Simulation summary

When Mn<sub>Sn</sub> in cassiterite (tin dioxide) (charge 0, spin 3/2, about D2h symmetry, nucleus: O with 1 Mn at 1.94 Å and 2 Sn at 2.08 to 2.09 Å, 1.94 Å from the atom with the most spin, mean of 4 alike) is calculated with PBEsol on HSE06 geometries, the ¹⁷O hyperfine coupling (A<sub>xx</sub> + A<sub>yy</sub> + A<sub>zz</sub>)/3 is 0.19 MHz, the ¹⁷O anisotropic HFCC A<sub>aniso</sub> (A∥ = A<sub>iso</sub> + 2A_aniso) is 2.84 MHz, the e²qQ/h for ¹⁷O is 6.63 MHz and the ∫(ρ↑ − ρ↓) dV over the atom's Voronoi cell is 0.031 electrons.
We ran r²SCAN+rVV10 on a Fe monomer on bare GaN(10-10) (before reaction with the surface) (remark: this method missed its lab check; the intact adatom is only metastable) and found that its single-atom adsorption strength relative to the gas-phase atom (higher = more strongly bound) is 2.87 eV.
When Ru-site Hf in amorphous Ru<sub>70</sub>Ta<sub>30</sub> (site-averaged) is calculated with RPBE on r²SCAN geometries (remark: not checked against measurements; a learned potential made the glass), the substitution energy with bulk Hf and bulk Ru as reference states is -0.04 eV.
When Zr on Si's site next to interstitial Na in alpha-quartz SiO2 (P3221) (charge 0, spin 1/2, about C1 symmetry, nucleus: O with 2 Si at 1.62 Å, 3.03 Å from the atom with the most spin) is calculated with hybrid DFT (HSE06) (remark: this charge is never the stable one), the p-orbital spin population in the atom's PAW sphere is 0.002 electrons.
When an In atom (bonded to 5 O; to 6 O without the defect; 2.43 Å from the defect) at an O vacancy holding one H (charge +1; as H on metal; the missing O was bonded to 1 In, 1 Ga and 2 Zn; nearest metals Zn at 1.9 Å, Zn at 2.0 Å, Ga at 2.1 Å, In at 2.4 Å and In at 3.3 Å) in amorphous oxide with a metal composition of In:Ga:Zn = 2:3:1 is calculated with LAK on r²SCAN geometries (remark: such values missed their lab check, which had only other elements; a learned potential made the glass), the quadrupole coupling constant C_Q of ¹¹⁵In is -415 MHz.
We ran DFT (r2SCAN) on (100) cleavage with Sc replacing Ti atoms at the fracture plane in TiN (titanium nitride) (Fm-3m) (1 Sc per 4 primitive 2D cells (2.79 nm⁻²), neutral cell, 2.12 Å interlayer gap at the cut, mixed Ti/N termination on both sides, Sc at the relaxed free surface after fracture) and found that its net Bader charge of scandium is 1.82 e, its shortest Sc-N interatomic distance is 2.164 angstrom and its height h_Sc above the highest host surface atom is 0.03 angstrom.
When the reaction F(g) → F(surface) on F-covered Au(111) at a coverage of 3.4 F atoms/nm², starting from the clean surface (A = 0.87 nm² per surface cell) is calculated with RPBE//r²SCAN+rVV10 (remark: r2SCAN+rVV10 missed its lab check), the mean reaction energy between zero coverage and this coverage is -2.29 eV.
We ran HISS on O_i defect in amorphous In-Ga-Zn oxide, cation ratio In:Ga:Zn = 3:1:1 (site hosting a peroxo group at net defect charge 0, with Zn–O (1.97 Å) and Ga–O (2.04 Å) bonds to one atom and two In–O bonds (2.09, 2.19 Å) to the other) (remark: a learned potential made the glass; not checked against measurements, and a related check on crystals missed; a single hole may be bound too weakly; one site in one model; includes a lasting rearrangement of the glass) and found that its (−/0) CTL below the CBM is -0.02 eV, its (2−/−) CTL below the CBM is 1.71 eV and its (2−/−) CTL above the VBM is 1.37 eV.
When the band of the Ge-H stretch of GeH bonded to Ge and two Si (one mode per cell) at the reacting site before the step Br* + H* → HBr(g) (at two bonded surface atoms (Ge-Br and Ge-H)) on otherwise H-terminated Si(110) (A<sub>cell</sub> = 1.3 nm²) is calculated with rev-vdW-DF2, the harmonic wavenumber is 1989 cm-1.
When interstitial Mo in amorphous CaMgSi<sub>2</sub>O<sub>6</sub> (q = +3, cell-to-cell mean) is calculated with PBEsol on r²SCAN geometries (remark: not checked against measurements; a learned potential made the glass; a lower path may be missing), the E<sub>m</sub> (10 Å, from lowest-energy site) is 3.99 eV.
We ran r²SCAN+rVV10 on the reaction Zn(OH)2* → Zn vacancy + Zn(OH)2(g) at a top Zn atom (originally bonded to 4 Cl) on ZnCl<sub>2</sub>(100) (δ polymorph) (A = 1.82 nm² per surface cell) (remark: not checked against measurements; a state may be metastable) and found that its energy change on desorption of the etch product is 3.67 eV.
We ran hybrid DFT (HSE06) on Sr on Hf's site next to a vacancy of O in HfO2 (Pca21) (in its lowest form at each charge) (remark: not checked against measurements) and found that its minimum principal component of the elastic dipole tensor for q = 0 (positive = expansive) is 9.8 eV, its second-largest principal component of the elastic dipole tensor for charge state 0 (positive if the defect expands the lattice) is 11.5 eV and its P<sub>1</sub> in the 0 charge state (elastic dipole principal values ordered P<sub>1</sub> ≥ P<sub>2</sub> ≥ P<sub>3</sub>, positive for dilatation of the crystal) is 16.4 eV.
When a Cl atom (in Cl4Ta; bonded to Ta, and to Pt of the surface; one of 2 alike) of the adsorbed product of the step TaCl5 → TaCl4* + Cl* on bare Pt(111) slab (adsorbed at an areal density of 0.94/nm²) is calculated with r²SCAN on r²SCAN+rVV10 geometries (remark: the program warned about the relaxation's electronic state; the product may have lower forms), the ground-state QTAIM charge of Cl is -0.45 e, the Bader atomic charge q(Cl) in the core-hole final state, hole charge counted is 0.01 e, the adsorbate's uptake of Bader electrons in response to core ionisation (overstates the charge transfer) is 0.66 and the CLS_max − CLS_min for Cl 2p3/2 over like atoms (initial state) is 0.28 eV.
When O_i in a-Ga-Zn-O (Ga:Zn = 2:1) (at a site where it rests at charge 0 as a peroxide ion, with O bonded to Ga at 1.90 Å, and O bonded to Zn at 2.05 Å, Zn at 2.08 Å, Ga at 2.19 Å) is calculated with DFT (r2SCAN) (remark: a learned potential made the glass; not checked against measurements, and a related check on crystals missed; the RPA puts such levels lower in energy; one site in one model; includes a lasting rearrangement of the glass), the (2−/0) CTL below the CBM is 1.04 eV.
We ran DD-PBE0 on H_i defect in amorphous In-Mg-Zn oxide, cation ratio In:Mg:Zn = 3:1:2 (site-averaged) (remark: a learned potential made the glass; not checked against measurements; leaves out levels buried in the valence band, so may be too shallow; some of its traps are shallow in r2SCAN, and may ionise in a larger cell) and found that its occupied Kohn-Sham defect eigenvalue with respect to the CBM at charge -1, OH group beside two trapped electrons is -1.55 eV.
When an ordered monolayer of the sulfonic acid C6H6O3S (R-SO3H → RSO3* + ½ H2, R = phenyl) on bare Al(111) (4.15 molecules per nm², 2 per cell) is calculated with rev-vdW-DF2, the mean count of surface attachment bonds is 2 per molecule and the average length of the bonds between the molecule's oxygen and surface aluminum is 1.97 angstrom.
When Mo thermal ALD on Mo(111) (precursor: Mo(C5H5)(CO)2(NO), reactant: O<sub>2</sub>) (doses: 10 Pa for 2 s then 100 Pa for 10 s, with 5 s purges) is calculated with a mean-field microkinetic model on r²SCAN+rVV10//rev-vdW-DF2 (worse than guessing on published processes) (remark: this model missed its lab check; the growth of metal is probably false, as such processes give oxides; the precursor already loosens a ligand as it lands; the model has no sink for the precursor's carbon, so any that stays limits growth; no sign that the precursor is stable; saturation is unsure, as dense layers rebuild the surface), the atomic layer deposition window, upper temperature (scanned 50–400 °C) is 400 °C.
We ran HSE06 ΔSCF on r²SCAN+rVV10 geometries on a C atom (bonded to H and 2 N; one of 2 alike) of intact adsorbed 1,2,4-triazole on amorphous Al<sub>2</sub>O<sub>3</sub> with 7.2 OH groups/nm² (adsorbed at an areal density of 0.90/nm²) (remark: not checked against measurements; one small patch, and a learned potential made the glass; the surface is metastable, as it has a lower form; less sure, as electrons probably drifted into a level that the hole pulls down) and found that its core-level C 1s binding-energy shift (relative to C bonded to H and 2 N in gaseous triazole, a mean over 2 such atoms) is -0.28 eV.
When a Ga atom (bonded to 4 O; 2.74 Å from the defect) at interstitial H (charge -1; as H on metal; nearest metals Zn at 1.7 Å, Ga at 1.8 Å, Zn at 2.6 Å, Ga at 2.7 Å and Zn at 2.7 Å) in gallium zinc oxide (amorphous, 1 Ga per 1 Zn) is calculated with LAK on r²SCAN geometries (remark: such values missed their lab check; a learned potential made the glass; usually not the lowest form at this charge), the ⁷¹Ga quadrupolar coupling constant C_Q is -15.7 MHz.
When Zn on Ti's site in rutile TiO2 (P42/mnm) (charge -1, spin 1/2, about Cs symmetry, nucleus: O with 3 Ti at 1.91 to 2.04 Å, 2.77 Å from the atom with the most spin, mean of 2 alike) is calculated with hybrid DFT (HSE06) (remark: this charge is never the stable one), the smallest-magnitude principal value of the ¹⁷O hyperfine tensor is 0.15 MHz, the ¹⁷O principal hyperfine coupling constant (middle by magnitude) is 0.21 MHz, the oxygen-17 hyperfine interaction tensor eigenvalue farthest from zero is -9.58 MHz and the core contribution to the ¹⁷O Fermi contact term is 2.59 MHz.
We ran DFT (r2SCAN) on the Sr<sub>Hf</sub>–H<sub>i</sub> pair in HfZrO<sub>4</sub> (HZO) (Pc) (polar orthorhombic, layer-by-layer Hf/Zr ordering on (001), defect charge -3) (remark: such values missed their lab check, which had only other elements; the frozen core may make Hf's shifts 10 to 20% too large) and found that its Hf 4f binding energy shift relative to defect-free bulk in the initial-state approximation (single atom 2.6 Å from the defect centre) is -0.37 eV and its Hf 4f binding energy shift relative to defect-free bulk in the initial-state approximation (single atom 3.7 Å from the defect centre) is -0.35 eV.
When a single Zn adatom at an A step (with a square microfacet) of Ru(0001) is calculated with transition-state theory on RPBE with PBEsol's prefactor (remark: the same calculation in r2SCAN+rVV10 missed its lab check on barriers; only a scale, as the barrier is under 3 kT), the jump rate per path over the step edge to the lower terrace at 100 °C is 9.5e+10 s⁻¹, the jump rate per path over the step edge to the lower terrace at 250 °C is 2.2e+11 s⁻¹ and the jump rate per path over the step edge to the lower terrace at 400 °C is 3.6e+11 s⁻¹.
We ran r²SCAN+rVV10 on a regular Si-N bond near the interface of nitrided SiO<sub>2</sub> on the polar faces of 4H-SiC (1.2 Å into the 4H-SiC from interface 2, the C face, (000-1), of 4H-SiC against nitrided SiO2, total charge 0, reaction: among the atoms of Si-N + H2O, a step that breaks O-H and forms N-H and Si-O) (remark: one path at one site in one model; not checked against measurements) and found that its ΔE = E<sub>final</sub> − E<sub>initial</sub> is 0.15 eV.
When the aqueous cleavage of the Si-N bond of Si(NH2)(OH)2-NH2 (a cluster model of silicon nitride) by F⁻ with NH4⁺ (3 further explicit waters, etchant at 1 mol/L, its parts already together, associative path) is calculated with ωB97M-V/C-PCM//B3LYP-D4 (remark: this method missed its lab check; the change with temperature is unreliable; ωB97M-V's Si-N barriers are far below those from measured etch rates), the log₁₀(k<sub>TST</sub>/s⁻¹) per bond (80 °C, [preassociated etchant] = 1 M) is 4.3.
When the reaction AlH2* + CuI* → AlH2I* + Cu* on Cu(111) is calculated with r²SCAN+rVV10//rev-vdW-DF2 (remark: the same calculation in rev-vdW-DF2 missed its lab check), the E<sub>TS</sub> − E<sub>IS</sub>, with the reactants adsorbed separately as the initial state is 0.13 eV.
When substitutional W solute on the Al site at a coherent (111) twin boundary in Al<sub>3</sub>Sc (scandium trialuminide) (Pm-3m) (twinned by reflection) is calculated with PBEsol on rescaled r²SCAN geometries (VASP) (remark: not checked against measurements), the E<sub>seg</sub> at the site nearest the fault plane, negative for binding is -0.092 eV.
We ran hybrid DFT (HSE06) on Rh<sub>Si</sub> in beta-silicon nitride (charge 0, spin 1/2, about Cs symmetry, nucleus: N with 2 Si at 1.69 to 1.71 Å and 1 Rh at 1.95 Å, 1.95 Å from the atom with the most spin, mean of 2 alike) and found that its ¹⁴N principal hyperfine coupling constant (smallest in magnitude) is 0.11 MHz, its principal component of A(¹⁴N) with the second-largest magnitude is 2.59 MHz, its A(¹⁴N) principal value (largest in magnitude) is 17.9 MHz and its core spin-polarisation contribution to the ¹⁴N Fermi contact term is -4.27 MHz.
When Mo on Cd's site in zinc-blende CdTe (F-43m) (net spin 3 μB at charge +1 and 4 μB at charge 0) is calculated with DD-r²SCAN (remark: from an extrapolated curve; such barriers missed their lab check, and real ones can be far lower), the classical activation energy for electron capture at charge +1, from the CC diagram is 0.22 eV and the ΔE<sub>b</sub> for hole capture, q = 0 (classical, from potential energy curves along the configuration coordinate) is 0.38 eV.
We ran ωB97X-V on the vapor-phase oxidative addition (OA) step Ru(C<sub>6</sub>H<sub>6</sub>) + CH<sub>4</sub> → RuH(C<sub>6</sub>H<sub>6</sub>)(CH<sub>3</sub>) and found that its net charge on the Ru atom in reactant 1 by Hirshfeld partitioning is 0.20 e.
We ran DFT (r2SCAN) on an In atom (bonded to 5 O and 1 H; to 6 O without the defect; 2.36 Å from the defect) at an O vacancy with one H 3.6 Å away (charge -1; as H on metal; the missing O was bonded to 3 In and 1 Ga; the metals nearest to the vacant site are Ga at 1.3 Å, In at 1.7 Å, In at 2.6 Å, In at 2.6 Å and In at 3.7 Å) in indium gallium oxide (amorphous, 3 In per 1 Ga) (remark: such values missed their lab check, which had only other elements; a learned potential made the glass; metals trap two of the electrons, and in HSE06 such forms are almost never as stable as charge +1) and found that its quadrupole coupling constant C_Q of ¹¹⁵In is 168 MHz and its η<sub>Q</sub> is 0.48.
We ran DFT (r2SCAN) on Mg substituting for Al at the Σ3 (112)[1-10] symmetric tilt grain boundary in RhAl with the CsCl structure (optimal segregation site, A = 0.87 nm² per solute atom) and found that its nearest Rh neighbour distance from the Mg solute is 2.64 angstrom, its nearest Al neighbour distance from the Mg solute is 3.02 angstrom, its Bader charge of solute Mg is 1.61 e and its Voronoi volume V<sub>V</sub> of solute Mg is 14.7 Å^3.
We ran PBE0-D3(BJ)/SMD//B3LYP-D4 on the aq. reaction forming Si(OH)<sub>4</sub> plus SnF<sub>3</sub>(OH) from H<sub>2</sub>O plus SnF<sub>3</sub>(OSi(OH)<sub>3</sub>) (solutes in molecular (undissociated) form, 1 M in pure water, implicit solvation only) (remark: checked against only a few measurements) and found that its Gibbs free energy of reaction at 25 °C is -14.0 kJ/mol.